Computed values

HSE06 predicts that K2PtTe2 (space group Cmc21) has a calculated band gap of 1.86 eV.
HSE06 predicts that Pt₆AuBi (space group Fm3̄m) has a calculated band gap of 0.00 eV.
MN15-L predicts that LiYSe2 (space group P4/mmm) has a calculated band gap of 0.57 eV.
HSE06 gives FrRbS₄ (space group C2/m) a calculated band gap of 0.00 eV.